Simulation summary

monoclinic Tl2GaTi(AsO4)3 in Cc
functional: DFT (r2SCAN)
density: 5.57 g/cm³
energy above competing phases: 85 meV/atom
cohesive energy: 4.47 eV/atom

zinc-blende Ge0.5Si0.5
functional: r²SCAN+rVV10
density: 3.95 g/cm³
energy above competing phases: 14 meV/atom
cohesive energy: 4.43 eV/atom

monoclinic BaLa2WO7 in P2_1/c
functional: r²SCAN+rVV10
density: 7.41 g/cm³
energy above competing phases: -34 meV/atom
cohesive energy: 6.89 eV/atom

Zr2Mo3Ge4 in P21/c
functional: DFT (r2SCAN)
density: 8.45 g/cm³
energy above competing phases: 0 meV/atom
cohesive energy: 5.35 eV/atom
states at Fermi level: 0.63 per eV per atom